{"formula": "wurtzite GaN with P on 2.08% of the anion sites", "case": "stress-free, Ga48PN47 cell, uniform polarization reversal through the layered hexagonal structure", "xc": "HSE06 on r²SCAN+rVV10 geometries", "remark": "not checked against measurements", "ferroelectric switching barrier [meV per formula unit]": 492.3}
{"formula": "Cl on O's site in amorphous In-Ga oxide (In:Ga = 1:5)", "case": "at an O site originally bonded to Ga at 1.91 Å, Ga at 2.06 Å, Ga at 2.07 Å, In at 2.33 Å", "xc": "HSE06", "remark": "a learned potential made the glass; not checked against measurements; one site in one model; includes a lasting rearrangement of the glass", "Fermi level, counted upwards from the conduction band minimum, at which the ion takes two electrons and parts into a neutral O vacancy and a distant ion (charge +1) [eV]": 0.57}
{"formula": "zinc-blende GeSi", "sg": "F-43m", "case": "substitutional Ba impurity at the Si site (Ba_{Si})", "xc": "r²SCAN with HSE06 band edges", "remark": "not converged with the cell's size; unreliable, as a larger cell changes the relaxation energy greatly", "reorganisation energy λ for hole capture by a centre of charge -1 [eV]": 0.22}
{"formula": "rhombohedral Bi2Se3", "case": "substitutional La impurity at the Bi site (La_{Bi})", "xc": "HSE06", "r_min(La–Se), charge state q = 0 [Å]": 2.96, "magnitude of the La displacement from its lattice site for defect charge 0 [Å]": 0.01}